Calculated properties

α-cristobalite SiO2(101) with 4.9 single silanols per nm², band of the bend of CH bonded to two C and Ir (the highest in wavenumber of 5 such; 3 modes per cell) at the reacting site after the step O-H* + Ir(MeCp)(chd) → O-Ir(chd)* + MeCpH (chd = 1,3-cyclohexadiene), 1.6 nm² cell; rev-vdW-DF2 (remark: not checked against measurements; the product may have lower forms); infrared intensity per cell for polarization perpendicular to the surface 3.2 km/mol
oxygen ingress at the (0001) face of ruthenium, the most weakly bound atom of an adsorbed layer of 10.5 O atoms/nm² (6 per cell), with the others left on the surface, from its most stable site on the surface to that up to 2.15 Å deep; RPBE + harmonic transition-state theory on rescaled rev-vdW-DF2 geometries and vibrations (remark: not checked against measurements); log₁₀[k(200 °C)/s⁻¹] -28.3; log₁₀[k(300 °C)/s⁻¹] -21.1; log₁₀[k(400 °C)/s⁻¹] -16.1
Si(100)-(2×1), with one I on each dimer atom, etch step (*Si)2(*SiI)SiI + H2O(g) → (*Si)2(*SiI)Si(OH) + HI(g) (H2O replacing I), 1.18 nm² cell; r2SCAN+rVV10 (remark: not checked against measurements; includes the strain of a crowded layer); initial-state adsorption energy E_ad (negative for binding) -0.20 eV; reaction energy ΔE_r (free reactants → free products) -0.08 eV; energy of the adsorbed products relative to the separated reactants -0.40 eV; E_des of the gaseous product 0.32 eV
Zn(C2H5)F adsorbed on Pt(111); rev-vdW-DF2; ΔZPE_ads -0.02 eV; net Bader charge of the adsorbate 0.01 e; ΔWF on adsorption, 1.29 nm² per adsorbate -0.27 eV; upper end of the adsorbate's harmonic vibrational spectrum 3006 cm⁻¹
hexagonal tungsten carbide [P-6m2, no. 187], substrate-free layer, 0.71 nm thick, parallel to the (0001) plane, 5 atomic layers, both faces W-terminated, with 6.8 Cl atoms/nm² adsorbed in an ordered layer on the top face; RPBE on rescaled r2SCAN geometries; DOS(E_F) normalised by the number of atoms in the conductor 0.541 states/(eV atom)
wurtzite aluminum nitride, B substitutional on Al next to an Y substitutional on Al, charge +1, spin 1/2, about Cs symmetry, nucleus: N with 4 Al at 1.86 to 1.89 Å, 2.92 Å from the atom with the most spin, mean of 2 alike; r2SCAN on HSE06 geometries; e²Qq/h (¹⁴N) -0.23 MHz; Voronoi atomic spin population ρ 0.051 electrons
tetragonal (P42/nmc) HfO2 with Sr on 6.25% of the cation sites and W on 6.25% of the cation sites, stress-free, one quasi-random Hf28Sr2W2O64 cell; r2SCAN meta-GGA (remark: not checked against measurements; the tetragonal cell is distorted, and is tetragonal only on average); shortest lattice parameter of the pseudocubic cell 5.127 Å; pseudocubic lattice parameter b_pc, with a_pc ≤ b_pc ≤ c_pc 5.141 Å; long-axis lattice parameter of the pseudocubic cell 5.166 Å
gaseous NbH2, name: niobium dihydride; G0W0@ωB97X-D3(BJ)//ωB97X-D3(BJ) (remark: not checked against measurements); binding energy of occupied level 1 counted down from the HOMO, degenerate levels counted once 7.8 eV; binding energy of occupied level 2 counted down from the HOMO, degenerate levels counted once 8.0 eV; binding energy of occupied level 3 counted down from the HOMO, degenerate levels counted once 10.0 eV; binding energy of occupied level 4 counted down from the HOMO, degenerate levels counted once 10.3 eV; binding energy of occupied level 5 counted down from the HOMO, degenerate levels counted once 10.8 eV; binding energy of occupied level 6 counted down from the HOMO, degenerate levels counted once 11.1 eV
A-type lanthanum oxide, Hf substitutional on La next to the O self-interstitial, charge +1, at a 6-fold site of O, C1 symmetry; r2SCAN meta-GGA; length of the defect's O-O bond 1.461 Å; net μ_spin 0 μ_B
amorphous InGaZnO4 with 6.9 OH/nm², band of the Ti-O stretch of OH bonded to Ga and Ti (mixed with the Ga-O stretch of O bonded to Ga and Ti; one mode per cell) at the reacting site after the step O-H* + TiCl4 → O-TiCl3* + HCl, 1.2 nm² cell; rev-vdW-DF2 (remark: not checked against measurements; one small patch, and a learned potential made the glass; the product may have lower forms); infrared intensity per cell for polarization perpendicular to the surface 40 km/mol
In-Ga-Zn oxide (amorphous, 1:1:2 metal atomic ratio), Zn atom (neighbours O at 1.84, 1.85 and 1.99 Å; nearest metal Ga at 2.96 Å; 2.58 Å from the defect) at an O vacancy (charge +2; the missing O was bonded to 2 Ga and 1 Zn; nearest metals Zn at 2.6 Å, Ga at 2.9 Å, Ga at 3.0 Å, Zn at 3.1 Å and Zn at 3.2 Å); HSE06 on r2SCAN geometries (remark: such values missed their lab check; a learned potential made the glass; includes a lasting rearrangement of the glass); C_Q (e²qQ/h) of ⁶⁷Zn 51.5 MHz; EFG asymmetry parameter η 0.70
diffusion of the interstitial B along the (011) twin boundary in MnP-type NiSi; RPBE (remark: not checked against measurements); migration activation energy E_a,m parallel to [100] 0.92 eV; migration activation energy E_a,m parallel to [01-1] 0.52 eV; minimum migration barrier over directions, relative to the bulk value -0.26 eV; migration barrier in the easiest direction minus the bulk's, plus the segregation energy -0.72 eV
Ti at the coherent interface of Cu(111) with two sheets of h-BN, one solute atom per 0.66 nm², matched at 1:1 surface cells, rotated by 0°, BN strained by 0.7% and 0.7%; rev-vdW-DF2 (remark: not checked against measurements; an idealized interface, with no sites tried inside the BN); segregation energy at the preferred site with respect to the substitutional position in bulk Cu (negative = exothermic) -0.04 eV
orthorhombic titanium monosilicide [Pnma, no. 62], rearranged defect that replaces one Ti with B; r2SCAN meta-GGA; distance of the B defect from the nearest ideal Si lattice position 0.39 Å
Sn–N bond cleavage in Sn(OH)3-NHSn(OH)3 (a cluster model of an oxidized tin nitride surface) by HF in aqueous solution, 3 further explicit waters, etchant at 1 mol/L, a path on which the metal first binds the new group; LC-ωPBE-D3(BJ)/SMD//B3LYP-D4 (remark: this method missed its lab check; the metal has fewer neighbors than in many solids, so may react far more easily than its film; the metal may hold too few waters; ωB97M-V's barriers on metals are below measured ones; forms with a further bridge, which can be much lower, were left out); Gibbs free energy barrier at 25 °C (largest rise from the reactants or any preceding minimum) 71.8 kJ mol⁻¹; log₁₀(k_TST/s⁻¹) per bond (25 °C, [etchant] = 1 M) 0.2
α-alumina, Ca substitutional on Al, charge 0, spin 1/2, about C1 symmetry, nucleus: Al with 6 O at 1.84 to 2.00 Å, 1.87 Å from the atom with the most spin; PBEsol on HSE06 geometries; Voronoi atomic spin population ρ -0.001 electrons